## In2Ga3Sb5 [I-4m2], (100) surface, 4.4 Å film
HSE06 results
E_surf: 0.4 J m⁻²

## rhombohedral Cs2InBiI6 [R-3, No. 148], (10-10)-oriented surface, film 7.7 angstroms in thickness
BEEF-vdW results
remark: doubtful: it includes the strain energy of another functional's geometry
E_surf: 0.1 J m⁻²

## monoclinic CdHg2Se3 [Cc, No. 9], (010)-oriented surface, film 13.0 angstroms in thickness
HISS results
remark: doubtful: it includes the strain energy of another functional's geometry
E_surf: 0.3 J m⁻²

## monoclinic TiV4Cr [C2/m, No. 12], (010)-oriented surface, film 6.2 angstroms in thickness
HSE06 results
remark: doubtful: it includes the strain energy of another functional's geometry
E_surf: 2.6 J m⁻²